Computed values

crystal, case, method, closest bonding distance of adsorbate O to surface Ru [Å]
atomic O adsorbed on bare Ru(0001), coverage 0.99 per nm², r2SCAN+rVV10, 1.98